Simulation summary

Within PBE, double perovskite BYNO(110) (film thickness 9.0 Å) is found to have a surface energy of 1.19 J m⁻².
monoclinic BiSbSTe2(010) (Pm, #6) (film thickness 14.7 Å) was studied in LDA, where its surface energy equals 0.45 J m⁻².